Simulation summary

At the GW (G0W0@PBE) level, antifluorite Na2Se shows a calculated energy gap of 3.69 eV.
At the PBEsol level, Ga6P5As (Cm) shows an average distance from Ga to its 4 nearest neighbors of 2.370 Å.
According to PW91, PbSnSeTe (P4/mmm) (remark: doubtful: it includes the strain energy of another functional's geometry) has a formation energy of -0.41 eV/atom.
According to PBEsol, Y2HfTiC8 (Pmmm) (2 + 2 superlattice) has an atomic volume of 9.7 Å3/atom.
At the r²SCAN level, SrScSi4 (I-4m2) shows a formation energy of -0.35 eV/atom.
At the PBE+D3 level, a freestanding sheet of Ga2TeSe (remark: doubtful) shows a conduction band minimum below the vacuum level of 3.58 eV.
At the PET-OMat-S (machine-learned potential) level, CsSnCl2Br (P4/mmm) shows a shear modulus (VRH average) of 8.97 GPa, a VRH-averaged elastic modulus E of 23.50 GPa, an elastic tensor component C11 of 47.13 GPa, an elastic tensor component C12 of 9.39 GPa, an elastic tensor component C13 of 7.20 GPa and an elastic tensor component C33 of 43.91 GPa.
According to PET-OMat-S+D3(BJ) (machine-learned potential), a sheet of GaTe (two layers, parallel, Te over a hollow) has a binding energy per unit area between the two layers of 0.297 J m⁻².
At the PBE level, a freestanding sheet of GeSe2 (2L, θ = 180°, Se atop Se) shows a work function of 5.51 eV.
According to LDA, a freestanding sheet of CoTe2 has a formation energy of -0.14 eV/atom.
According to PBEsol, Ba2TeSe (P4/mmm) (1 + 1 superlattice) (remark: doubtful) has an electron effective mass m* of 0.34 m₀.
According to PBEsol, Y2Fe2CuNi6Pt (P-6m2) (superlattice, 2/2 stacking) has an atomic volume of 13.9 Å3/atom.
According to LDA, a sheet of BN has a conduction band minimum below the vacuum level of 1.61 eV.
At the PBE level, CsSnClI2 (P4/mmm) shows an electron effective mass m* of 0.11 m₀.
According to PBEsol, cubic HfO2 (Fm-3m) has a calculated energy gap of 3.69 eV. In experiments on HfO2 (phase not stated), the band gap is 5.8 eV.
At the PET-OMat-S (machine-learned potential) level, Zn2SeTe (P3m1) shows an atomic volume of 26.6 Å3/atom.